Simulation summary

Within r2SCAN+rVV10, BaSrS2 in P4/nmm is found to have a mean on-site force constant Φii of Ba of 87 N/m, a mean on-site force constant Φii of Sr of 70 N/m and a mean on-site force constant Φii of S of 70 N/m.
Within r2SCAN with spin–orbit coupling, Hg4Se3S in Pmn21 (remark: The undoped crystal's own electrons and holes change the coefficient by 10 μV/K or more up to 10¹⁹ per cm³ at 300 K, up to 10²⁰ at 600 K and up to 10²⁰ at 900 K, and the second set's often at heavier doping and lower temperature too. Those values, of which some even have their sign reversed, hang on the gap, and on giving electrons and holes the same relaxation time. r2SCAN usually makes a gap too narrow. HSE06 gives these bands a gap of 0.01 eV) is found to have an intrinsic c-axis conductivity per unit relaxation time (σc/τ) at T = 300 K of 0.64 ×10¹⁸ per Ω m s, an intrinsic c-axis conductivity per unit relaxation time (σc/τ) at T = 600 K of 1.9 ×10¹⁸ per Ω m s and an intrinsic c-axis conductivity per unit relaxation time (σc/τ) at T = 900 K of 3.6 ×10¹⁸ per Ω m s.
Within r²SCAN, orthorhombic CrUSe3 in Pnma (calculated at 600 K) is found to have an a-axis lattice thermal conductivity of 0.71 W/m·K, a b-axis lattice thermal conductivity of 0.65 W/m·K and a κ_lat (c axis) of 0.55 W/m·K.
Within r2SCAN with spin–orbit coupling, electrons in SrLu2O4 in Cmcm is found to have a Seebeck coefficient S at T = 300 K and doping concentration 1e+18 cm⁻³ of -448 uV/K, a Seebeck coefficient S at T = 300 K and doping concentration 1e+19 cm⁻³ of -254 uV/K, a Seebeck coefficient S at T = 300 K and doping concentration 1e+20 cm⁻³ of -93 uV/K and a Seebeck coefficient S at T = 300 K and doping concentration 1e+21 cm⁻³ of -22 uV/K.
Within HSE06 with spin–orbit coupling, electrons in triclinic Cu2InAlSe2S2 in P1 is found to have a Seebeck coefficient S at T = 300 K and doping concentration 1e+18 cm⁻³ of -276 uV/K, a Seebeck coefficient S at T = 300 K and doping concentration 1e+19 cm⁻³ of -108 uV/K and a Seebeck coefficient S at T = 300 K and doping concentration 1e+20 cm⁻³ of -29 uV/K.
Within r2SCAN with spin–orbit coupling, holes in monoclinic CaMoO4 in C2/m (remark: The holes are so heavy that they may hop rather than move in bands, which the calculation assumes) is found to have a Seebeck coefficient S at T = 300 K and doping concentration 1e+18 cm⁻³ of 758 uV/K, a Seebeck coefficient S at T = 300 K and doping concentration 1e+19 cm⁻³ of 560 uV/K, a Seebeck coefficient S at T = 300 K and doping concentration 1e+20 cm⁻³ of 362 uV/K and a Seebeck coefficient S at T = 300 K and doping concentration 1e+21 cm⁻³ of 166 uV/K.
Sr2IrNbO6 in C2/m was studied in r²SCAN, where its ΔEf equals -2.62 eV per atom.
triclinic AgV2O6 in P-1 (calculated at 300 K) was studied in r²SCAN, where its median group speed of heat-carrying modes in the direction of best heat conduction equals 2.3 km/s and its τ_median of heat carriers along the axis of largest κ equals 3.0 ps.
rock-salt SnTe in Fm-3m was studied in r2SCAN with spin–orbit coupling (remark: The undoped crystal's own electrons and holes change the coefficient by 10 μV/K or more up to 10¹⁸ per cm³ at 300 K, up to 10¹⁹ at 600 K and up to 10²⁰ at 900 K, and the second set's often at heavier doping and lower temperature too. Those values hang on the gap, and on giving electrons and holes the same relaxation time. r2SCAN usually makes a gap too narrow. HSE06 gives these bands a gap of 0.06 eV), where its Seebeck coefficient at zero doping and T = 300 K equals 137 uV/K, its Seebeck coefficient at zero doping and T = 600 K equals 75 uV/K and its Seebeck coefficient at zero doping and T = 900 K equals 57 uV/K.
Within HSE06 with spin–orbit coupling, electrons in CaGe2O5 in Pbam is found to have a Seebeck coefficient S at T = 900 K and doping concentration 1e+18 cm⁻³ of -494 uV/K, a Seebeck coefficient S at T = 900 K and doping concentration 1e+19 cm⁻³ of -299 uV/K and a Seebeck coefficient S at T = 900 K and doping concentration 1e+20 cm⁻³ of -125 uV/K.
Within HSE06 with spin–orbit coupling, holes in monoclinic RuPSe in P2_1/c is found to have a Seebeck coefficient S at T = 300 K and doping concentration 1e+18 cm⁻³ of 469 uV/K, a Seebeck coefficient S at T = 300 K and doping concentration 1e+19 cm⁻³ of 274 uV/K, a Seebeck coefficient S at T = 300 K and doping concentration 1e+20 cm⁻³ of 108 uV/K and a Seebeck coefficient S at T = 300 K and doping concentration 1e+21 cm⁻³ of 33 uV/K.
Within r2SCAN+rVV10, RbEuSiS4 in P212121 (at 600 K) is found to have a median group velocity of heat-carrying phonons along the direction of lowest thermal conductivity of 1.2 km/s and a median relaxation time τ of the heat carriers in the most thermally resistive direction of 7.0 ps.